Crystal	Case	Functional	Ionisation energy of occupied level 1, counted from the highest, degenerate levels grouped [eV]
gaseous Mg(OAc)2	name: bis(acetato)magnesium	G0W0@ωB97X-D3(BJ)//ωB97X-D3(BJ)	11.4